Calculated properties

Task: estimate the r2SCAN result for Al4P3As in I-42m.
Answer: harmonic average of the effective mass of holes over crystal directions 0.341 m₀

Q: What does LDA give for Mg3Te2S in Cc (remark: doubtful)?
A: The harmonic average of the effective mass of holes over crystal directions is 0.591 m₀.